## Si, interstitial Fe atom next to a substitutional Sn atom (Fe_i–Sn_Si), charge +1, spin 3/2, about C2v symmetry, nucleus: Si with 4 Si at 2.35 to 2.36 Å, 4.55 Å from the atom with the most spin, mean of 2 alike
r2SCAN on HSE06 geometries results
net unpaired spin inside the atomic Voronoi polyhedron: 0.005 electrons

## monoclinic HfO2, interstitial Fe atom (Fe_i), charge +1, spin 3/2, about Ci symmetry, nucleus: Hf with 7 O at 2.03 to 2.26 Å, 4.68 Å from the atom with the most spin, mean of 2 alike
DD-PBE0 on HSE06 geometries results
net unpaired spin inside the atomic Voronoi polyhedron: 0.002 electrons

## alpha-quartz SiO2, Pt dopant on a Si site (Pt_Si), charge 0, spin 1, about C2 symmetry, nucleus: Si with 4 O at 1.60 to 1.62 Å, 3.3 Å from the atom with the most spin, mean of 2 alike
r2SCAN on HSE06 geometries results
net unpaired spin inside the atomic Voronoi polyhedron: 0.004 electrons

## 4H-SiC [P63mc], Mg on Si's site next to a vacancy of Si, 4H polytype, charge +1, spin 3/2, on the quasi-cubic site of Si and the quasi-cubic site of Si, about C1 symmetry, nucleus: Si with 4 C at 1.83 to 1.90 Å, 1.83 Å from the atom with the most spin
r2SCAN on HSE06 geometries results
remark: a state with opposed spins is lower; the ground state is unsure
net unpaired spin inside the atomic Voronoi polyhedron: 0.008 electrons

## beta-Si3N4 [P63/m], interstitial Fe, charge 0, spin 1, about S6 symmetry, nucleus: Si with 4 N at 1.73 to 1.75 Å, 2.77 Å from the atom with the most spin, mean of 6 alike
r2SCAN on HSE06 geometries results
net unpaired spin inside the atomic Voronoi polyhedron: -0.015 electrons